Simulation summary

ordered Ta0.25Nb0.75P [C2] was studied in r²SCAN+rVV10, where its volume per atom equals 16 Å³/atom.
Within DFT (PBEsol), TaSc [P-3m1] is found to have a density of states within about 0.2 eV of the Fermi energy of 1.223 states/eV per atom and a Fermi velocity averaged over the Fermi surface of 2.209 10⁵ m/s.
Within r2SCAN meta-GGA, MgGeN2 (magnesium germanium nitride) [P3m1] (+3% (0001) biaxial strain, out-of-plane dimension fixed) is found to have a total energy per atom referenced to zero strain of 22.89 meV atom⁻¹ and a half-trace of the in-plane stress tensor (compression negative) of 9.565 GPa.
Within RPBE, Sn2Mn5Ti [Amm2] (remark: doubtful) is found to have a net magnetic moment μ of 1.2 μ_B/atom.
Within DFT (PBEsol), ordered HgS0.5Se0.5 [P3m1] ((0001)-plane biaxial strain: -1.2%) is found to have a volume per atom of 27 Å³/atom.
ordered In0.375Ga0.625P [P3m1] was studied in DFT (PBE), where its hole eff. mass (directional harmonic avg.) equals 0.243 m₀.
Nb3HfSi4 [Pm] (uniaxial [100] strain of +1.2%) was studied in DFT (PBE), where its unit-cell parameter a equals 5.161 Å, its b-axis length equals 3.752 Å, its cell length c equals 6.617 Å, its ρ_calc equals 7.382 g/cc, its average distance from each atom to its closest neighbor equals 2.537 Å and its shortest Hf–X distance (X in the first shell) equals 2.667 Å.
Within DFT (PBEsol), ordered Hf0.25Zr0.5Ti0.25O2 [I-42m] ((110)-plane biaxial strain: -2%) (remark: without LO-TO splitting) is found to have a highest optical phonon frequency at Γ of 739 cm^-1.
Within HSE06 hybrid DFT, AuBr [P42/ncm] (-1.2% biaxial strain in the (001) plane) is found to have a computed smallest direct gap of 2.149 eV.
ordered Zr0.5Ti0.5O2 [P21] was studied in DFT (PBE) (remark: doubtful), where its hole eff. mass (directional harmonic avg.) equals 3.279 m₀.
Within rev-vdW-DF2, PbCuSTe [R3m] is found to have a density of states within about 0.2 eV of the Fermi energy of 0.612 states/eV per atom and a Fermi velocity averaged over the Fermi surface of 6.042 10⁵ m/s.
cubic indium(III) nitride was studied in HSE06 hybrid DFT, where its computed energy gap equals 0.2 eV. Measurements on it find a band gap of 0.61 eV (zincblende, direct).